| compound | space group | case | method | remark | result | measured |
|---|---|---|---|---|---|---|
| Li3PSeS3 | Ama2, No. 40 | - | DFT-LDA | doubtful | orientationally averaged effective hole mass (harmonic average) 1.002 mₑ | - |
| ordered Si0.625Ge0.375 | P-43m, No. 215 | (111) biaxial strain, ε = +2.4% | revPBE | - | orientationally averaged effective hole mass (harmonic average) 0.154 mₑ | - |
| MgSO4 | Cmcm, No. 63 | - | PBE+D3(BJ) | doubtful | orientationally averaged effective hole mass (harmonic average) 1.887 mₑ | - |
| Hf2YKO6 | Fm-3m, No. 225 | constrained to the KLaHf2O6 lattice | r²SCAN | doubtful | orientationally averaged effective hole mass (harmonic average) 1.301 mₑ | - |
| BiBe2I | P3m1, No. 156 | - | r²SCAN+D3(BJ) | doubtful: the gap is so narrow that the bands may be inverted | orientationally averaged effective hole mass (harmonic average) 0.268 mₑ | - |
| AlGaInP3 | Cm, No. 8 | at 1 GPa | GGA-PBE | - | orientationally averaged effective hole mass (harmonic average) 0.256 mₑ | - |
| SnGeSSe3 | - | freestanding sheet | GGA-PBEsol | doubtful: the gap is so narrow that the bands may be inverted | orientationally averaged effective hole mass (harmonic average) 0.352 mₑ | - |
| PdSe2 | - | freestanding sheet | GGA-PBEsol | - | orientationally averaged effective hole mass (harmonic average) 1.029 mₑ; mean in-plane stiffness (2D Young's modulus) 48.44 N/m | - |
| NaMn2InTe4 | I-42m | +3% uniaxial strain along [110] | r²SCAN | doubtful | orientationally averaged effective hole mass (harmonic average) 1.732 mₑ | - |
| h-BN | P6_3/mmc, No. 194 | - | rev-vdW-DF2 | doubtful | orientationally averaged effective hole mass (harmonic average) 0.985 mₑ | - |
| Ga2PAs | P3m1 | +4.5% shear strain between [11-20] and [1-100] | GGA-PBE | - | orientationally averaged effective hole mass (harmonic average) 0.108 mₑ; ΔE vs. the undeformed cell 5.631 meV/atom; shear stress 2.067 GPa | - |
| 3C-SiC | F-43m, No. 216 | [001]–[110] shear strain: +1.2% | r²SCAN | - | orientationally averaged effective hole mass (harmonic average) 0.501 mₑ; ΔE vs. the undeformed cell 1.212 meV/atom; shear stress 3.134 GPa | unstrained SiC (3C, F-43m): hole mass 0.45 m_e |